DFT results

compound; space group; theory; V/N [Å³/atom]
cesium silver plutonium chloride Cs3Ag2PuCl9; P-3m1; r2SCAN+rVV10; 29.8
W5Mo; C2/m; r2SCAN meta-GGA; 15.9
C17H16O3; P-1; r2SCAN+rVV10; 9.1
AgVOF4; P2_1/c; r2SCAN meta-GGA; 13.0
manganese ruthenium gallium germanide Mn2Ru4GaGe; R-3m; r2SCAN meta-GGA; 13.3
sodium zinc oxide Na11Zn2O8; Pmm2; r2SCAN meta-GGA; 13.8
Cu-Al compound CuAl8; I4/mmm; r2SCAN meta-GGA; 15.4
zirconium nickel silicide Zr2NiSi; P2_1/m; r2SCAN meta-GGA; 17.5